Formula  Space group  Functional  net magnetic moment μ [μB/atom]
YVW2O8  P2/c  r²SCAN+U  0.3
Y2O3  R-3c  r2SCAN meta-GGA  0.0